First-principles data

CoAl7 (P-6m2); PET-OMat-S (machine-learned potential); G_Hill: 10.82 GPa; E_Hill: 31.11 GPa; stiffness matrix element C11: 132.1 GPa; stiffness matrix element C12: 73.02 GPa; stiffness matrix element C13: 57.93 GPa; stiffness matrix element C33: 114.4 GPa
CdZn3S3Se (Pm); PET-MAD-S 1.6 (machine-learned potential); G_Hill: 26.32 GPa; E_Hill: 69.83 GPa; polycrystalline Poisson's ratio ν (Hill average): 0.326; polycrystalline longitudinal sound velocity: 4.700 km s⁻¹; polycrystalline transverse sound velocity: 2.387 km s⁻¹; elastic-constant Debye temperature TD: 285.4 K
PtNi3GeSi3 (Pm); SevenNet-l3i5 (machine-learned potential); G_Hill: 47.81 GPa; E_Hill: 130.1 GPa
La2WO6 (Ccce); PET-OMAD-S (machine-learned potential); G_Hill: 21.47 GPa; E_Hill: 53.61 GPa; polycrystalline Poisson's ratio ν (Hill average): 0.248; polycrystalline longitudinal sound velocity: 3.113 km s⁻¹; polycrystalline transverse sound velocity: 1.802 km s⁻¹; elastic-constant Debye temperature TD: 238.5 K